{"compound": "YAl3N4", "space_group": "Cm", "system": "interstitial F, an ordered alloy, in the growth that favours it most, with chemical potentials relative to the elements of -5.03 eV for F", "method": "r²SCAN with HSE06 band edges", "remark": "a lower state may be missing; the guest may have taken a host atom's site; the host itself is unstable; the chemical potentials are unsure; not checked against measurements", "formation energy with Fermi level at valence band top (charge +2) [eV]": -0.15, "formation energy with Fermi level at valence band top (charge +1) [eV]": 0.86}
{"compound": "tetragonal PbTiO3", "system": "ruthenium substitutional on titanium, in the growth that favours it most, with chemical potentials relative to the elements of 0 eV for Ru and -6.58 eV for Ti", "method": "r²SCAN with HSE06 band edges", "remark": "not checked against measurements", "formation energy with Fermi level at valence band top (charge -4) [eV]": 12.09, "formation energy with Fermi level in mid gap [eV]": 0.85}